When Sn2GeSe4 (#12) is calculated with PBEsol, the electronic density of states near the Fermi level (within about 0.4 eV) is 0.348 states/eV per atom, the Hill shear modulus is 16.19 GPa, the E_VRH is 43.56 GPa, the ω_max(Γ) of the simulation cell is 201.2 1/cm, the polycrystalline Poisson's ratio ν (Hill average) is 0.346 and the longitudinal wave velocity of the polycrystalline aggregate is 3.422 km s⁻¹.
When ScNi2P2 (#139) is calculated with vdW-DF-cx, the electronic density of states near the Fermi level (within about 0.2 eV) is 0.302 states/eV per atom.
When Sn2PtSe6 (#162) is calculated with r2SCAN+rVV10, the unit-cell edge length a is 6.539 Å and the unit cell dimension c is 6.132 Å.
We ran r2SCAN+SOC on antimony replacing niobium in NiAs-type NbS (substituted fraction x = 1/24) and found that its electronic density of states near the Fermi level (within about 0.4 eV) is 0.606 states/eV per atom.
We ran r2SCAN on Zn substituting for Al (site 2 of 6) in Al6BAs7 (R3m) (1 in 24) and found that its unit-cell edge length a is 3.928 Å, its unit cell dimension c is 67.98 Å, its mean dopant–neighbour distance over the 4 closest atoms is 2.435 Å and its relative change in volume per atom is -0.144 %.
When a neutral missing selenium atom in La3SeO3 (#148) (28-atom supercell) is calculated with MS-PBEl, the total spin magnetic moment of the cell is 0.001 Bohr magnetons and the maximum spin magnetic moment on a single atom is 0.001 Bohr magnetons.
When the (001) surface of SrPo (Fm-3m) (6.8 Å film) is calculated with LDA (remark: doubtful: it includes the strain energy of another functional's geometry), the surface energy per unit area is 0.4 J m⁻².
When In2VO5 (#63) is calculated with PBEsol, the electronic density of states near the Fermi level (within about 0.4 eV) is 0.349 states/eV per atom, the spin polarization around the Fermi energy is 96.54 % and the maximum spin magnetic moment on a single atom is 0.785 Bohr magnetons.
We ran r2SCAN on LaBiO3 (P21/c) and found that its θ_D from the mean sound velocity is 195.1 K.
Measurements on LaSe (Fm-3m) find a band gap of 0 eV (NaCl type, a metal, no gap). When rock-salt LaSe (Fm-3m) is calculated with rev-vdW-DF2, the theoretical bandgap is 0.0 eV.
When neutral interstitial hafnium in Hf3ZrSe3Te5 (#156) (48-atom supercell) is calculated with rev-vdW-DF2, the electronic density of states near the Fermi level (within about 0.4 eV) is 0.322 states/eV per atom.
When a film, in (110) orientation, of MgTi2Mo (≈9-Å-thick layer with the outermost Mg substituted by Ca, indices in the ordered crystal's lattice basis) is calculated with MGGAC, the electronic density of states near the Fermi level (within about 0.2 eV) is 1.141 states/eV per atom.
We ran N12 on aluminum replacing iron in Fe2PtNi (#139) (substituted fraction x = 1/16) (remark: doubtful: it includes the strain energy of another functional's geometry) and found that its energy of substitution is -1.4 eV.
When the (10-10) facet of Y3PBi2 (#164) (film thickness 10.9 Å) is calculated with r2SCAN, the work function Φ is 3.4 eV.
We ran r2SCAN-L on Ni2Sn2Sb (P21/m) and found that its theoretical bandgap is 0.0 eV.
We ran r2SCAN on the (010) surface of BeZn3SeTe3 (Cm) (6.2 Å film) and found that its surface energy per unit area is 0.3 J m⁻².
When a neutral hydrogen interstitial defect in SrCa2CuF8 (#2) (36-atom supercell) is calculated with r2SCAN, the displacement d_max of the most displaced host atom is 0.474 Å.
When Pb4SnS5 (#12) is calculated with r2SCAN (remark: doubtful), the hole conductivity effective mass (directional harmonic mean) is 0.122 mₑ.
When vanadium replacing tantalum (site 3 of 3) in Ta3WO6 (#146) (substituted fraction x = 1/12) is calculated with r2SCAN, the spin polarization around the Fermi energy is 3.74 %.
We ran r2SCAN on neutral antisite zinc on the cobalt sublattice in Sc4CoZnGa2 (#166) (relative to the pure elements, supercell of 32 atoms) and found that its formation enthalpy is -0.1 eV.
We ran r2SCAN on CoNi2Zn (#123) and found that its net spin moment is 0.7 Bohr magnetons per atom.
We ran PBEsol on Ba3Sr2Ca (#6) and found that its bulk modulus is 11 GPa.
When NbVMo2B4 (#38) is calculated with MACE-MPA-0 (machine-learned potential), the E_form is -0.7 eV/atom.
When Y3AuAl3Ge2 (#189) is calculated with r2SCAN, the E_form is -0.8 eV/atom.
We ran LC-ωPBE on neutral antisite selenium on the sulfur sublattice (site 5 of 5) in Pb5SnS5Se (#6) (24-atom supercell) and found that its theoretical largest eigenvalue gap in the neighborhood of the Fermi level is 4.200 eV and its theoretical energy gap between occupied and unoccupied states is 4.200 eV.
When the (1 0 0) facet of Sc5AsTe5 (#12) (film thickness 18.1 Å) is calculated with PBEsol, the theoretical bandgap is 0.0 eV.
When Bi substituting for Se in Ag3AuSe2 (I4132) (12.5% Bi) is calculated with r2SCAN, the theoretical energy gap between occupied and unoccupied states is 0.000 eV.
When Sn substituting for Mg (site 2 of 3) in Mg7In (P-6m2) (2.38% Sn) is calculated with PBEsol+D3(BJ), the electronic density of states near the Fermi level (within about 0.4 eV) is 0.426 states/eV per atom.
We ran mBEEF on neutral antisite tin on the sulfur sublattice (next to 1 Pt and 2 Sn) in SnPtS2Te2 (#6) (relative to the pure elements, supercell of 24 atoms) (remark: doubtful: it includes the strain energy of another functional's geometry) and found that its formation enthalpy is 0.9 eV.
We ran vdW-DF2 on the (0 0 1) facet of Sc3Te4 (#12) (film thickness 12.6 Å) and found that its work function Φ is 4.6 eV.
When the (1 0 0) facet of YCo2Ga2 (#129) (film thickness 8.1 Å) is calculated with MACE-MPA-0 (machine-learned potential), the surface energy per unit area is 1.3 J m⁻².
When the (10-10) facet of Ta2NbC3 (#164) (film thickness 5.4 Å) is calculated with MS1, the electronic density of states near the Fermi level (within about 0.2 eV) is 0.355 states/eV per atom.